DFT results

Within r²SCAN, a Ga atom (bonded to 5 O; 2.53 Å from the defect) at interstitial H (charge +1; as a hydroxyl; nearest metals Ga at 2.5 Å, Ga at 2.5 Å, In at 2.7 Å, In at 2.7 Å and In at 3.0 Å) in non-crystalline InGaZnO<sub>4</sub> formed by cooling at 3 kelvin per picosecond (remark: such values missed their lab check; a learned potential made the glass) is found to have a quadrupole coupling C_Q of ⁷¹Ga of -10.8 MHz and a field-gradient asymmetry η of 0.84.